BP [Imm2], point defect B_P⁰, 32-atom supercell at -1.2% equibiaxial strain parallel to (110), P-rich growth conditions | PBEsol | energy of formation: 3.96 eV